Q: What does HSE06+D3(BJ) give for an isolated sheet of AlB7N4P4 in Cm (layer number N = 1) (remark: doubtful: it includes the strain energy of another functional's geometry)?
A: The formation energy from the elements is -0.33 eV/atom.

Q: What does r2SCAN give for CaHf3N4 in P6_3/mmc?
A: The formation energy from the elements is -1.85 eV/atom.

Q: What does SevenNet-l3i5 (machine-learned potential) give for NbV2B6 in R-3m?
A: The formation energy from the elements is -0.70 eV/atom.

Task: estimate the PET-OMAD-S (machine-learned potential) result for Zr2ScPt3Zn3 in Amm2.
Answer: formation energy from the elements -0.86 eV/atom

Task: estimate the LDA result for Pt3O4 in Pm-3n (remark: doubtful: it includes the strain energy of another functional's geometry).
Answer: formation energy from the elements -0.78 eV/atom
Experiment gives Pt3O4 (phase not stated) a formation enthalpy of -39 kcal/mol, or -0.242 eV/atom (298 K).

Q: What does PBEsol give for Ba2Sr2ZnHgBi4 in Cm?
A: The formation energy from the elements is -0.75 eV/atom.

Task: estimate the LDA result for TiRu2NiAlSi in I4mm (remark: doubtful: it includes the strain energy of another functional's geometry).
Answer: formation energy from the elements -0.68 eV/atom

Q: What does r2SCAN give for Co3IrAl4 in Pmmm?
A: The formation energy from the elements is -0.65 eV/atom.

Q: What does TM give for CuI2Br in P2_1/m?
A: The formation energy from the elements is -0.32 eV/atom.

Task: estimate the PET-OMAD-S (machine-learned potential) result for GaAl3N3As in P3m1.
Answer: formation energy from the elements -0.75 eV/atom

Task: estimate the LDA result for RbCdInBr6 in P312 (remark: doubtful: it relaxed to a cell whose proportions differ from the given one's by over 8%).
Answer: formation energy from the elements -1.51 eV/atom

Q: What does PET-MAD-S 1.6 (machine-learned potential) give for CdZnSnPbAs4 in I-4?
A: The formation energy from the elements is -0.15 eV/atom.

Task: estimate the HSE06 result for BiIn3S6 in P2_1/m (remark: doubtful: it includes the strain energy of another functional's geometry).
Answer: formation energy from the elements -0.58 eV/atom

Q: What does PBEsol give for Sc2In2S in R-3m?
A: The formation energy from the elements is -0.97 eV/atom.

Q: What does SevenNet-0 (machine-learned potential) give for InGa2P2Sb in Imm2?
A: The formation energy from the elements is -0.23 eV/atom.

Q: What does PBEsol give for Ca4PbTe5 in I4/mmm?
A: The formation energy from the elements is -1.40 eV/atom.

Q: What does r²SCAN+rVV10+SOC give for Ta5RhPt4 in P4/mmm (remark: doubtful: it includes the strain energy of another functional's geometry)?
A: The formation energy from the elements is -0.65 eV/atom.

Q: What does PET-MAD-S 1.6 (machine-learned potential) give for YZn4Ga2 in Cmmm?
A: The formation energy from the elements is -0.35 eV/atom.

Task: estimate the r2SCAN result for La2Sc2Ge2N in I4/mmm.
Answer: formation energy from the elements -1.34 eV/atom

Q: What does r2SCAN give for Pd2Sn in P-62m?
A: The formation energy from the elements is -0.53 eV/atom.

Q: What does HSE06 give for Ir4Co3Ru2 in Imm2 (remark: doubtful: it includes the strain energy of another functional's geometry)?
A: The formation energy from the elements is 0.37 eV/atom.

Task: estimate the PBEsol result for Ag2GeS2Se in Cmc21.
Answer: formation energy from the elements -0.21 eV/atom

Task: estimate the PBEsol result for ZrPtCuAl in F-43m.
Answer: formation energy from the elements -0.76 eV/atom

Task: estimate the TM result for HfZr2S2Se4 in Cm (remark: doubtful: it includes the strain energy of another functional's geometry).
Answer: formation energy from the elements -1.48 eV/atom